Compound  Symmetry  System  Functional  Remark  Result
Y-Al compound Y₃Al₂  #127  Al_{Y}[0] (4-fold site), 30 atoms/cell  DFT (PBEsol)  -  electronic density of states near the Fermi level (within about 0.4 eV) 1.066 states/eV per atom
tantalum selenide (Ta₃Se₄)  #176  -  r2SCAN meta-GGA  -  mean atomic volume 21.8 Å³ per atom
Al₆AsSb₅  #25  As_{Al}[0] (site 4 of 4), 48 atoms/cell  r2SCAN meta-GGA  -  average outward breathing displacement of the defect's nearest neighbours 0.123 Å; largest displacement of a host atom 0.246 Å
KIrF6  R-3m  (11-20) surface, 7.6 Å film  r2SCAN meta-GGA  -  specific surface energy 0.10 J m-2
C40 CrSi₂  -  Cd_{Si}, 1-in-18 replacement  DFT (PBEsol)  doubtful  net μ_spin per cell 0.362 μ_B; largest local spin magnetic moment μ_spin 0.049 μ_B
V-Al compound V₅Al₃  #119  (100) surface, slab thickness = 7.4 Å  HSEsol  -  electronic density of states near the Fermi level (within about 0.2 eV) 0.488 states/eV per atom
Mg-Hf-Ga compound Mg₂HfGa₅  #139  (100) surface, slab thickness = 6.0 Å  r2SCAN meta-GGA  -  specific surface energy 1.03 J m-2
Ti-Ta-Pt-Al compound TiTaPt₂Al₄  #25  -  LAK  -  calculated Eg 0.00 eV